{"formula": "Fe3B4", "sg": "Immm", "case": "(112) surface, ending in B over FeB", "xc": "DFT (r2SCAN)", "site-projected magnetic moment of the outermost Fe atoms [μ_B]": 2.40}
{"formula": "UAuRbSe3 (0 1 0) surface", "sg": "Cmcm", "case": "terminated by half a layer of Rb, with 2 Se beneath", "xc": "r2SCAN+rVV10", "site-projected magnetic moment of the outermost U atoms [μ_B]": 2.02}